Computed values

SevenNet-l3i5 (machine-learned potential) predicts that A15 Nb3Ge (-1.5% uniaxial strain along [110]) has an energy difference ΔE with respect to the unstrained lattice of 2.201 meV atom⁻¹ and a longitudinal stress in uniaxial tension (+) or compression (−) of -2.716 GPa.
SCAN+rVV10 gives AlRu3Ta4 (space group P4/mmm, tetragonal) an electronic DOS in a window of about ±0.2 eV centered on the Fermi energy of 0.832 states/eV per atom.